Computed values

r2SCAN on HSE06 geometries run on bixbyite indium oxide, N_O-V_In, charge +1, spin 1/2, on the In site with 6 O at a mean 2.19 Å, about C1 symmetry, nucleus: In with 6 O at 2.14 to 2.25 Å, 3.0 Å from the atom with the most spin (remark: this charge is never the stable one; rough, as it's sensitive to the k-mesh; the isotropic part lacks core polarization) finished: isotropic ¹¹⁵In hyperfine coupling a = 188 MHz, axial ¹¹⁵In hyperfine coupling b (A∥ = a + 2b) = 6.26 MHz
DD-PBE0 on HSE06 geometries run on ZB indium phosphide, P_In-Si_In, charge +2, spin 1/2, about Cs symmetry, nucleus: In with 4 P at 2.54 to 2.62 Å, 2.62 Å from the atom with the most spin, mean of 2 alike (remark: the isotropic part lacks core polarization) finished: isotropic ¹¹⁵In hyperfine coupling a = -43.4 MHz, axial ¹¹⁵In hyperfine coupling b (A∥ = a + 2b) = 1.18 MHz